DFT results

[PBE0-D3(BJ)/SMD//B3LYP-D4] the aqueous reaction H2O + In(OH)2(NHIn(OH)2(H2O))(H2O) → In(OH)2(NH2)(H2O) + In(OH)3(H2O), undissociated molecules at 1 mol/L in pure water, no explicit solvent (remark: checked against only a few measurements): Gibbs free energy of reaction at 25 °C = -0.3 kJ/mol
[DLPNO-CCSD(T)/CBS//B3LYP-D4 plus ωB97M-V/SMD solvation] solution-phase reaction CH3COOH + SiF2(OSiH3)2 → SiF2(OSiH3)(OC(O)(CH3)) + SiH3(OH) (solvent: water), in pure water, 1 M undissociated molecules, continuum solvation only (remark: checked against only a few measurements): Gibbs free energy of reaction at 25 °C = 40.7 kJ/mol
[ωB97M-V/C-PCM//B3LYP-D4] the aqueous reaction H3PO4 + SiH3(OSiH3) → P(O)(OH)2(OSiH3) + SiH3(OH), undissociated molecules at 1 mol/L in pure water, no explicit solvent (remark: checked against only a few measurements): Gibbs free energy of reaction at 25 °C = 10.6 kJ/mol
[LC-ωPBE-D3(BJ)/SMD//B3LYP-D4] HF + SiHBr(SiH3)2 reaction yielding HBr + SiHF(SiH3)2 in water, in pure water, 1 M undissociated molecules, continuum solvation only (remark: checked against only a few measurements; the continuum hydrates HF too weakly): Gibbs free energy of reaction at 25 °C = -8.8 kJ/mol
[ωB97M-V/SMD//B3LYP-D4] the aqueous reaction Si(OH)(CH3)2(OSi(OH)3) + H3PO4 → Si(OH)(CH3)2(OP(O)(OH)2) + Si(OH)4, undissociated molecules at 1 mol/L in pure water, no explicit solvent (remark: checked against only a few measurements): Gibbs free energy of reaction at 25 °C = 1.5 kJ/mol, ΔE_rxn (electronic) = 0.3 kJ/mol
[PBE0-D3(BJ)/SMD//B3LYP-D4] aqueous reaction CH3COOH + In(OH)2(PH2)(H2O) → In(OH)2(OC(O)(CH3))(H2O) + PH3, in pure water, 1 M undissociated molecules, continuum solvation only (remark: checked against only a few measurements): Gibbs free energy of reaction at 25 °C = 7.4 kJ/mol
[LC-ωPBE-D3(BJ)/SMD//B3LYP-D4] HOCl + GeH2(GeH3)2 reaction yielding HCl + GeH(OH)(GeH3)2 in water, in pure water, 1 M undissociated molecules, continuum solvation only (remark: checked against only a few measurements): Gibbs free energy of reaction at 25 °C = -270.6 kJ/mol
[PBE0-D3(BJ)/SMD//B3LYP-D4] the aqueous reaction H2O2 + In(OH)2(AsH2)(H2O) → H2O + In(OH)2(OAsH2)(H2O), undissociated molecules at 1 mol/L in pure water, no explicit solvent (remark: checked against only a few measurements): Gibbs free energy of reaction at 25 °C = -246.2 kJ/mol
[r2SCAN-D4/SMD//B3LYP-D4] H2O + SiH(OH)2(OSiH3) reaction yielding SiH3(OH) + SiH(OH)3 in water, in pure water, 1 M undissociated molecules, continuum solvation only (remark: checked against only a few measurements): Gibbs free energy of reaction at 25 °C = 3.9 kJ/mol
[ωB97M-V/SMD//B3LYP-D4] H2O + SiH2(OH)(AsH2) reaction yielding SiH2(OH)2 + AsH3 in water, in pure water, 1 M undissociated molecules, continuum solvation only (remark: checked against only a few measurements): Gibbs free energy of reaction at 25 °C = -82.7 kJ/mol, ΔE_rxn (electronic) = -66.4 kJ/mol
[LC-ωPBE-D3(BJ)/SMD//B3LYP-D4] H2O2 + SiH(OH)(SiH3)(OSiH3) reaction yielding H2O + Si(OH)2(SiH3)(OSiH3) in water, in pure water, 1 M undissociated molecules, continuum solvation only (remark: checked against only a few measurements): Gibbs free energy of reaction at 25 °C = -449.3 kJ/mol
[ωB97M-V/SMD//B3LYP-D4] H2O2(aq) + Y(OH)2(OYCl2(H2O))(H2O)(aq) → YCl2(OOH)(H2O)(aq) + Y(OH)3(H2O)(aq), in pure water, 1 M undissociated molecules, continuum solvation only (remark: checked against only a few measurements): Gibbs free energy of reaction at 25 °C = 27.7 kJ/mol, ΔE_rxn (electronic) = 41.4 kJ/mol
[LC-ωPBE-D3(BJ)/SMD//B3LYP-D4] aqueous reaction H2O + SiH3(OSiH3) → SiH3(OH) + SiH3(OH), in pure water, 1 M undissociated molecules, continuum solvation only (remark: checked against only a few measurements): Gibbs free energy of reaction at 25 °C = 7.9 kJ/mol
[PBE0-D3(BJ)/SMD//B3LYP-D4] the aqueous reaction HF + H15FOSi10 (SMILES O[Si]1(F)[SiH]2[SiH2][SiH]3[SiH2][SiH]([SiH2]2)[SiH2][SiH]1[SiH2]3) → H16F2OSi10 (SMILES O[Si](F)(F)[SiH]1[SiH2][SiH]2[SiH2][SiH2][SiH2][SiH]([SiH2]2)[SiH2]1), undissociated molecules at 1 mol/L in pure water, no explicit solvent (remark: checked against only a few measurements; the continuum hydrates HF too weakly): Gibbs free energy of reaction at 25 °C = -87.8 kJ/mol
[ωB97M-V/C-PCM//B3LYP-D4] the aqueous reaction Si(OH)2(OSiH3)(C(CH3)3) + HF → SiF(OH)2(C(CH3)3) + SiH3(OH), undissociated molecules at 1 mol/L in pure water, no explicit solvent (remark: checked against only a few measurements): Gibbs free energy of reaction at 25 °C = -29.9 kJ/mol
[PBE0-D3(BJ)/SMD//B3LYP-D4] H2O(aq) + Y(OH)2(OSi(OH)3)(H2O)(aq) → Si(OH)4(aq) + Y(OH)3(H2O)(aq), in pure water, 1 M undissociated molecules, continuum solvation only (remark: checked against only a few measurements): Gibbs free energy of reaction at 25 °C = 27.6 kJ/mol